Calculated properties

DFT (PBEsol) predicts that a neutral vacant Ce site (20-fold site) in CeNiB4 (space group I4/mmm, no. 139) (periodic cell with 24 atoms) has a density of states within about 0.4 eV of the Fermi level of 0.740 states/eV per atom.
MS-PBEl predicts that a neutral vacant Sb site in SrScSb (space group I4/mmm, no. 139) (periodic cell with 30 atoms) has a density of states within about 0.4 eV of the Fermi level of 1.100 states/eV per atom.
HSE06 hybrid DFT gives Zr3GeN2 (space group P6_3/mmc, no. 194) a density of states within about 0.4 eV of the Fermi level of 0.279 states/eV per atom.
optB86b-vdW gives a neutral vacant Mo site (next to 8 Mo) in Mo7Ni (space group Im-3m, no. 229) (periodic cell with 32 atoms) (remark: doubtful: the average over energy may be far from the value at the Fermi level itself, and can even change the other way) a density of states within about 0.4 eV of the Fermi level of 0.981 states/eV per atom.
r²SCAN+SOC predicts that Sc3Sb2Te (space group P6_3/mmc, no. 194) has a density of states within about 0.4 eV of the Fermi level of 0.407 states/eV per atom.
r²SCAN+rVV10 gives a neutral P antisite on the Pd site (11-fold site) in ScPd7P2 (space group I4/mmm, no. 139) (periodic cell with 30 atoms) a density of states within about 0.4 eV of the Fermi level of 0.400 states/eV per atom.
DFT (PBEsol) predicts that Al substituting for B (next to 1 B and 8 Fe) in Fe6B2Ge (space group Immm, no. 71) (site fraction 1/8) has a density of states within about 0.4 eV of the Fermi level of 0.919 states/eV per atom, a spin polarisation near the Fermi level of -31.82 %, a net spin moment of the cell of 40.62 μB and a largest spin moment on one atom of 2.129 μB.
r²SCAN+SOC gives a neutral vacant Al site in Ca2RhAl3 (space group R-3m, no. 166) (periodic cell with 24 atoms) a density of states within about 0.4 eV of the Fermi level of 0.500 states/eV per atom.